According to r2SCAN+rVV10, a surface O atom (bonded to H and Si, and to Al of the adsorbate; donating an H bond to O; 0.1 Å below the adsorbate-free surface's top heavy atom) beside the adsorbed product of the step O-H* + AlCl3 → O-AlCl2* + HCl on α-cristobalite SiO2(101) surface with 4.9 single silanol groups per nm² (surface coverage 0.61 nm⁻²) (remark: the product may have lower forms) has a bond length O-H of 0.98 Å, a bond length O-Si of 1.70 Å, a bond length O-Al (to the adsorbate) of 1.91 Å and a hydrogen-bond length from H to its acceptor (donated to O) of 2.09 Å.